Relaxed structures from a DFT study of the step SiMe3* → SiMe2* + Me* (earlier: SiMe3(NMe2) dissociates at its bond to NMe2) on bare Ir(111)

They can include metastable forms, forms that only their symmetry keeps from distorting, and reference structures, such as a clean host or a free molecule. Many lattices were held, and may come from another functional. Learned potentials proposed many of the starting structures, and made any amorphous part.

A slab (5 C, 15 H, 64 Ir, 1 N and 1 Si atoms), relaxed in r2SCAN+rVV10 with the first 32 atoms held:
86
Lattice="10.8437 0 0 -5.4218 9.3909 0 0 0 21" pbc="T T F"
Ir 0 1.565 4.75
Ir 2.711 1.565 4.75
Ir 5.422 1.565 4.75
Ir 8.133 1.565 4.75
Ir -1.355 3.913 4.75
Ir 1.355 3.913 4.75
Ir 4.066 3.913 4.75
Ir 6.777 3.913 4.75
Ir -2.711 6.261 4.75
Ir 0 6.261 4.75
Ir 2.711 6.261 4.75
Ir 5.422 6.261 4.75
Ir -4.066 8.608 4.75
Ir -1.355 8.608 4.75
Ir 1.355 8.608 4.75
Ir 4.066 8.608 4.75
Ir 1.355 0.783 6.963
Ir 4.066 0.783 6.963
Ir 6.777 0.783 6.963
Ir 9.488 0.783 6.963
Ir 0 3.13 6.963
Ir 2.711 3.13 6.963
Ir 5.422 3.13 6.963
Ir 8.133 3.13 6.963
Ir -1.356 5.478 6.963
Ir 1.355 5.478 6.963
Ir 4.066 5.478 6.963
Ir 6.777 5.478 6.963
Ir -2.711 7.826 6.963
Ir 0 7.826 6.963
Ir 2.711 7.826 6.963
Ir 5.422 7.826 6.963
Ir 2.704 0.007 9.147
Ir 5.427 4.692 9.147
Ir -1.346 7.036 9.146
Ir 6.772 7.049 9.15
Ir 0.002 0.007 9.166
Ir -1.339 2.342 9.167
Ir 4.06 2.342 9.156
Ir 6.792 2.341 9.156
Ir 1.349 2.365 9.213
Ir -2.698 4.687 9.158
Ir 0.015 4.682 9.162
Ir 2.709 4.69 9.159
Ir 1.369 7.034 9.156
Ir 4.054 7.034 9.191
Ir 0.005 9.386 9.151
Ir 2.721 9.385 9.154
Ir 5.432 1.546 11.336
Ir 2.724 1.55 11.34
Ir 8.125 1.561 11.338
Ir -1.36 3.91 11.34
Ir 4.131 3.875 11.308
Ir 6.797 3.914 11.337
Ir -2.723 6.262 11.335
Ir -0.057 6.293 11.302
Ir 5.438 6.258 11.335
Ir -4.056 8.595 11.334
Ir -1.363 8.615 11.333
Ir 1.353 8.615 11.335
Ir 4.052 8.589 11.339
Ir 2.722 6.232 11.447
Ir -0.013 1.549 11.469
Ir 1.39 3.936 11.473
N 2.059 5.146 13.137
H 3.862 4.033 13.486
H 0.188 6.148 13.455
Si -0.159 1.29 13.864
C 3.108 4.629 14.029
C 1.082 5.81 14.011
H 2.261 1.901 14.216
H -0.799 3.701 14.213
H 4.834 8.216 14.185
H 3.308 9.125 14.198
H 1.987 0.177 14.423
H 8.674 2.623 14.436
H 3.628 5.465 14.512
H 1.538 6.692 14.476
C 4.359 9.149 14.504
C 1.562 1.166 14.626
C -1.097 2.735 14.63
H 2.659 3.981 14.791
H 0.741 5.114 14.786
H 4.388 9.181 15.603
H 1.51 1.298 15.715
H -0.947 2.76 15.717

A slab (5 C, 15 H, 64 Ir, 1 N and 1 Si atoms), relaxed in rev-vdW-DF2 with the first 32 atoms held:
86
Lattice="10.8437 0 0 -5.4218 9.3909 0 0 0 21" pbc="T T F"
Ir 0 1.565 4.75
Ir 2.711 1.565 4.75
Ir 5.422 1.565 4.75
Ir 8.133 1.565 4.75
Ir -1.355 3.913 4.75
Ir 1.355 3.913 4.75
Ir 4.066 3.913 4.75
Ir 6.777 3.913 4.75
Ir -2.711 6.261 4.75
Ir 0 6.261 4.75
Ir 2.711 6.261 4.75
Ir 5.422 6.261 4.75
Ir -4.066 8.608 4.75
Ir -1.355 8.608 4.75
Ir 1.355 8.608 4.75
Ir 4.066 8.608 4.75
Ir 1.355 0.783 6.963
Ir 4.066 0.783 6.963
Ir 6.777 0.783 6.963
Ir 9.488 0.783 6.963
Ir 0 3.13 6.963
Ir 2.711 3.13 6.963
Ir 5.422 3.13 6.963
Ir 8.133 3.13 6.963
Ir -1.356 5.478 6.963
Ir 1.355 5.478 6.963
Ir 4.066 5.478 6.963
Ir 6.777 5.478 6.963
Ir -2.711 7.826 6.963
Ir 0 7.826 6.963
Ir 2.711 7.826 6.963
Ir 5.422 7.826 6.963
Ir 0.001 0.008 9.182
Ir 2.704 0.007 9.162
Ir -1.34 2.342 9.182
Ir 4.06 2.342 9.168
Ir 6.79 2.342 9.171
Ir 1.348 2.365 9.23
Ir -2.7 4.688 9.173
Ir 0.014 4.684 9.177
Ir 2.709 4.691 9.175
Ir 5.427 4.693 9.16
Ir -1.349 7.039 9.159
Ir 1.368 7.035 9.172
Ir 4.053 7.034 9.206
Ir 6.772 7.048 9.165
Ir 0.004 9.387 9.166
Ir 2.719 9.386 9.169
Ir 4.127 3.877 11.332
Ir -0.054 6.292 11.327
Ir 5.43 1.548 11.365
Ir 2.723 1.552 11.369
Ir 8.125 1.561 11.368
Ir -1.359 3.911 11.368
Ir 6.794 3.914 11.366
Ir -2.723 6.263 11.364
Ir 5.437 6.258 11.365
Ir -4.058 8.597 11.364
Ir -1.363 8.615 11.363
Ir 1.353 8.615 11.365
Ir 4.051 8.592 11.366
Ir -0.013 1.55 11.498
Ir 1.386 3.936 11.501
Ir 2.72 6.236 11.474
N 2.063 5.151 13.18
H 3.877 4.035 13.521
H 0.189 6.169 13.492
Si -0.168 1.274 13.912
C 3.116 4.628 14.074
C 1.083 5.817 14.057
H 4.826 8.187 14.246
H 2.268 1.89 14.254
H -0.809 3.702 14.252
H 3.287 9.105 14.261
H 1.992 0.152 14.469
H 8.653 2.617 14.485
H 1.545 6.699 14.536
H 3.637 5.468 14.568
C 4.347 9.128 14.565
C 1.566 1.15 14.671
C -1.11 2.731 14.677
H 2.664 3.968 14.836
H 0.729 5.113 14.831
H 4.382 9.17 15.672
H 1.513 1.289 15.768
H -0.953 2.757 15.772

A slab (5 C, 15 H, 64 Ir, 1 N and 1 Si atoms), relaxed in PBEsol with the first 32 atoms held:
86
Lattice="10.8437 0 0 -5.4218 9.3909 0 0 0 21" pbc="T T F"
Ir 0 1.565 4.75
Ir 2.711 1.565 4.75
Ir 5.422 1.565 4.75
Ir 8.133 1.565 4.75
Ir -1.355 3.913 4.75
Ir 1.355 3.913 4.75
Ir 4.066 3.913 4.75
Ir 6.777 3.913 4.75
Ir -2.711 6.261 4.75
Ir 0 6.261 4.75
Ir 2.711 6.261 4.75
Ir 5.422 6.261 4.75
Ir -4.066 8.608 4.75
Ir -1.355 8.608 4.75
Ir 1.355 8.608 4.75
Ir 4.066 8.608 4.75
Ir 1.355 0.783 6.963
Ir 4.066 0.783 6.963
Ir 6.777 0.783 6.963
Ir 9.488 0.783 6.963
Ir 0 3.13 6.963
Ir 2.711 3.13 6.963
Ir 5.422 3.13 6.963
Ir 8.133 3.13 6.963
Ir -1.356 5.478 6.963
Ir 1.355 5.478 6.963
Ir 4.066 5.478 6.963
Ir 6.777 5.478 6.963
Ir -2.711 7.826 6.963
Ir 0 7.826 6.963
Ir 2.711 7.826 6.963
Ir 5.422 7.826 6.963
Ir 2.704 0.006 9.135
Ir 4.061 2.343 9.142
Ir 6.79 2.342 9.142
Ir -2.699 4.688 9.143
Ir 2.709 4.69 9.146
Ir 5.427 4.692 9.135
Ir -1.346 7.037 9.134
Ir 1.368 7.034 9.145
Ir 6.773 7.049 9.136
Ir 0.004 9.387 9.137
Ir 2.72 9.385 9.142
Ir 0.001 0.007 9.154
Ir -1.34 2.343 9.154
Ir 1.35 2.365 9.195
Ir 0.014 4.684 9.151
Ir 4.054 7.034 9.175
Ir 2.724 1.549 11.315
Ir 5.431 1.547 11.309
Ir 8.123 1.561 11.313
Ir -1.363 3.911 11.315
Ir 4.13 3.877 11.289
Ir 6.795 3.914 11.31
Ir -2.724 6.263 11.307
Ir -0.059 6.295 11.286
Ir 5.439 6.259 11.309
Ir -4.056 8.596 11.31
Ir -1.363 8.616 11.306
Ir 1.353 8.618 11.309
Ir 4.052 8.591 11.317
Ir -0.013 1.55 11.424
Ir 1.388 3.937 11.429
Ir 2.72 6.232 11.407
N 2.057 5.136 13.081
H 3.88 4.031 13.399
H 0.191 6.168 13.375
Si -0.185 1.249 13.824
C 3.096 4.602 13.965
C 1.075 5.781 13.952
H 4.809 8.165 14.133
H 2.231 1.885 14.18
H -0.799 3.67 14.182
H 3.271 9.086 14.154
H 1.98 0.14 14.363
H 8.644 2.602 14.377
H 3.609 5.429 14.49
H 1.533 6.646 14.467
C 4.331 9.105 14.461
C 1.539 1.127 14.587
C -1.121 2.697 14.593
H 2.649 3.905 14.699
H 0.687 5.058 14.694
H 4.367 9.137 15.569
H 1.483 1.243 15.686
H -0.984 2.708 15.691

A slab (5 C, 15 H, 64 Ir, 1 N and 1 Si atoms), relaxed in r2SCAN+rVV10 with the first 32 atoms held:
86
Lattice="10.8437 0 0 -5.4218 9.3909 0 0 0 20" pbc="T T F"
Ir 0 1.565 4.75
Ir 2.711 1.565 4.75
Ir 5.422 1.565 4.75
Ir 8.133 1.565 4.75
Ir -1.355 3.913 4.75
Ir 1.355 3.913 4.75
Ir 4.066 3.913 4.75
Ir 6.777 3.913 4.75
Ir -2.711 6.261 4.75
Ir 0 6.261 4.75
Ir 2.711 6.261 4.75
Ir 5.422 6.261 4.75
Ir -4.066 8.608 4.75
Ir -1.355 8.608 4.75
Ir 1.355 8.608 4.75
Ir 4.066 8.608 4.75
Ir 1.355 0.783 6.963
Ir 4.066 0.783 6.963
Ir 6.777 0.783 6.963
Ir 9.488 0.783 6.963
Ir 0 3.13 6.963
Ir 2.711 3.13 6.963
Ir 5.422 3.13 6.963
Ir 8.133 3.13 6.963
Ir -1.356 5.478 6.963
Ir 1.355 5.478 6.963
Ir 4.066 5.478 6.963
Ir 6.777 5.478 6.963
Ir -2.711 7.826 6.963
Ir 0 7.826 6.963
Ir 2.711 7.826 6.963
Ir 5.422 7.826 6.963
Ir 4.057 2.34 9.149
Ir 6.794 2.345 9.149
Ir -1.349 7.033 9.144
Ir 6.773 7.043 9.138
Ir 0.01 0.009 9.183
Ir 2.696 0.002 9.151
Ir -1.348 2.355 9.172
Ir 1.347 2.366 9.204
Ir -2.693 4.689 9.178
Ir 0.001 4.679 9.183
Ir 2.704 4.693 9.156
Ir 5.435 4.698 9.15
Ir 1.364 7.031 9.155
Ir 4.054 7.035 9.187
Ir 0 9.383 9.151
Ir 2.727 9.388 9.157
Ir 5.433 1.546 11.33
Ir 2.742 1.567 11.331
Ir 8.119 1.556 11.328
Ir 4.13 3.876 11.302
Ir 6.777 3.911 11.328
Ir -2.729 6.286 11.329
Ir -0.058 6.299 11.301
Ir 5.435 6.259 11.331
Ir -1.357 8.613 11.334
Ir 1.35 8.616 11.336
Ir 4.025 8.586 11.349
Ir -0.005 1.581 11.428
Ir 2.725 6.231 11.444
Ir -4.051 8.582 11.441
Ir -1.367 3.903 11.466
Ir 1.396 3.939 11.463
N 2.063 5.139 13.131
Si 0.616 0.348 13.364
H 0.217 6.181 13.449
H 3.868 4.027 13.469
C -1.548 3.857 13.576
H 8.478 3.193 13.868
H -0.615 3.477 14
C 3.098 4.594 14.021
H -1.755 4.862 13.951
C 1.095 5.809 14.008
H 3.887 8.528 13.961
H 2.749 1.487 14.081
H 3.604 5.412 14.548
H 1.569 6.673 14.49
C 4.713 9.014 14.493
C 1.878 1.046 14.574
H 2.641 3.909 14.744
H 0.728 5.112 14.769
H 9.71 0.426 15.109
H 2.23 0.244 15.233
H 1.4 1.81 15.199
H 5.175 8.275 15.159

A slab (5 C, 15 H, 64 Ir, 1 N and 1 Si atoms), relaxed in rev-vdW-DF2 with the first 32 atoms held:
86
Lattice="10.8437 0 0 -5.4218 9.3909 0 0 0 20" pbc="T T F"
Ir 0 1.565 4.75
Ir 2.711 1.565 4.75
Ir 5.422 1.565 4.75
Ir 8.133 1.565 4.75
Ir -1.355 3.913 4.75
Ir 1.355 3.913 4.75
Ir 4.066 3.913 4.75
Ir 6.777 3.913 4.75
Ir -2.711 6.261 4.75
Ir 0 6.261 4.75
Ir 2.711 6.261 4.75
Ir 5.422 6.261 4.75
Ir -4.066 8.608 4.75
Ir -1.355 8.608 4.75
Ir 1.355 8.608 4.75
Ir 4.066 8.608 4.75
Ir 1.355 0.783 6.963
Ir 4.066 0.783 6.963
Ir 6.777 0.783 6.963
Ir 9.488 0.783 6.963
Ir 0 3.13 6.963
Ir 2.711 3.13 6.963
Ir 5.422 3.13 6.963
Ir 8.133 3.13 6.963
Ir -1.356 5.478 6.963
Ir 1.355 5.478 6.963
Ir 4.066 5.478 6.963
Ir 6.777 5.478 6.963
Ir -2.711 7.826 6.963
Ir 0 7.826 6.963
Ir 2.711 7.826 6.963
Ir 5.422 7.826 6.963
Ir 0.009 0.009 9.198
Ir 2.696 0.001 9.168
Ir 4.057 2.34 9.162
Ir 6.791 2.344 9.164
Ir -1.349 2.355 9.188
Ir 1.346 2.367 9.221
Ir -2.694 4.689 9.192
Ir 0 4.68 9.199
Ir 2.704 4.694 9.173
Ir 5.434 4.698 9.163
Ir -1.352 7.036 9.157
Ir 1.363 7.032 9.171
Ir 4.054 7.035 9.202
Ir 6.773 7.044 9.155
Ir -0.001 9.384 9.167
Ir 2.725 9.389 9.17
Ir 4.126 3.878 11.328
Ir -0.056 6.296 11.327
Ir 5.431 1.548 11.361
Ir 2.739 1.567 11.36
Ir 8.118 1.556 11.356
Ir 6.775 3.91 11.357
Ir -2.729 6.284 11.358
Ir 5.433 6.259 11.36
Ir -1.358 8.614 11.365
Ir 1.349 8.615 11.365
Ir 4.026 8.588 11.376
Ir -0.006 1.582 11.458
Ir -1.368 3.904 11.497
Ir 1.392 3.938 11.493
Ir 2.723 6.235 11.471
Ir -4.053 8.583 11.467
N 2.069 5.146 13.177
Si 0.611 0.343 13.413
H 3.885 4.029 13.507
H 0.219 6.198 13.492
C -1.554 3.85 13.616
H 8.473 3.172 13.906
H -0.61 3.478 14.043
H -1.775 4.861 13.991
H 3.864 8.53 14.003
H 2.767 1.472 14.122
C 3.111 4.598 14.068
C 1.1 5.818 14.059
H 1.579 6.685 14.549
C 4.697 9.009 14.546
C 1.891 1.032 14.627
H 3.621 5.423 14.599
H 2.651 3.907 14.798
H 0.728 5.112 14.823
H 9.698 0.426 15.173
H 5.159 8.255 15.211
H 2.245 0.216 15.283
H 1.418 1.802 15.265

A slab (5 C, 15 H, 64 Ir, 1 N and 1 Si atoms), relaxed in PBEsol with the first 32 atoms held:
86
Lattice="10.8437 0 0 -5.4218 9.3909 0 0 0 20" pbc="T T F"
Ir 0 1.565 4.75
Ir 2.711 1.565 4.75
Ir 5.422 1.565 4.75
Ir 8.133 1.565 4.75
Ir -1.355 3.913 4.75
Ir 1.355 3.913 4.75
Ir 4.066 3.913 4.75
Ir 6.777 3.913 4.75
Ir -2.711 6.261 4.75
Ir 0 6.261 4.75
Ir 2.711 6.261 4.75
Ir 5.422 6.261 4.75
Ir -4.066 8.608 4.75
Ir -1.355 8.608 4.75
Ir 1.355 8.608 4.75
Ir 4.066 8.608 4.75
Ir 1.355 0.783 6.963
Ir 4.066 0.783 6.963
Ir 6.777 0.783 6.963
Ir 9.488 0.783 6.963
Ir 0 3.13 6.963
Ir 2.711 3.13 6.963
Ir 5.422 3.13 6.963
Ir 8.133 3.13 6.963
Ir -1.356 5.478 6.963
Ir 1.355 5.478 6.963
Ir 4.066 5.478 6.963
Ir 6.777 5.478 6.963
Ir -2.711 7.826 6.963
Ir 0 7.826 6.963
Ir 2.711 7.826 6.963
Ir 5.422 7.826 6.963
Ir 2.697 0.003 9.14
Ir 4.057 2.34 9.136
Ir 6.791 2.344 9.136
Ir 2.704 4.694 9.144
Ir 5.434 4.697 9.137
Ir -1.349 7.035 9.132
Ir 1.364 7.031 9.144
Ir 6.772 7.042 9.125
Ir 0 9.384 9.137
Ir 2.726 9.388 9.144
Ir 0.009 0.009 9.167
Ir -1.351 2.356 9.16
Ir 1.348 2.366 9.189
Ir -2.694 4.689 9.163
Ir 0 4.68 9.172
Ir 4.054 7.036 9.172
Ir 5.431 1.548 11.304
Ir 2.739 1.565 11.312
Ir 8.116 1.556 11.303
Ir 4.128 3.877 11.283
Ir 6.774 3.91 11.303
Ir -2.729 6.285 11.303
Ir -0.059 6.303 11.284
Ir 5.435 6.258 11.305
Ir -1.356 8.614 11.307
Ir 1.351 8.618 11.309
Ir 4.028 8.589 11.329
Ir -0.004 1.582 11.392
Ir -1.371 3.903 11.425
Ir 1.396 3.94 11.422
Ir 2.723 6.232 11.405
Ir -4.05 8.581 11.398
N 2.063 5.132 13.08
Si 0.612 0.339 13.33
H 3.89 4.036 13.392
H 0.21 6.182 13.374
C -1.563 3.859 13.524
H 8.453 3.193 13.819
H -1.773 4.874 13.9
H 3.867 8.529 13.891
H 2.763 1.458 14.028
H -0.625 3.473 13.955
C 3.091 4.578 13.962
C 1.087 5.783 13.952
C 4.701 8.997 14.449
C 1.889 1.017 14.541
H 3.586 5.391 14.526
H 1.554 6.642 14.469
H 2.637 3.85 14.662
H 0.689 5.063 14.691
H 9.701 0.406 15.085
H 5.159 8.23 15.1
H 2.248 0.197 15.19
H 1.42 1.784 15.185
